{"formula": "orthorhombic PbZrS3", "sg": "Pnma", "case": "temperature: 300", "xc": "Boltzmann equation in PET-MAD, on a structure that the potential relaxed and DFT didn't", "relative coherence contribution to the lattice thermal conductivity at 300 K (BTE, machine-learned potential) [%]": 32, "four-phonon scattering fraction for heat-carrying phonons at 300 K (BTE, MLIP) [%]": 20, "phonon mean free path at 50% cumulative lattice thermal conductivity at 300 K (BTE, machine-learning potential) [nm]": 2.7}
{"formula": "trigonal TlSbO3", "sg": "P-31c", "case": "temperature: 300", "xc": "Boltzmann equation in PET-MAD, on a structure that the potential relaxed and DFT didn't", "relative coherence contribution to the lattice thermal conductivity at 300 K (BTE, machine-learned potential) [%]": 5, "four-phonon scattering fraction for heat-carrying phonons at 300 K (BTE, MLIP) [%]": 5, "phonon mean free path at 50% cumulative lattice thermal conductivity at 300 K (BTE, machine-learning potential) [nm]": 16.1}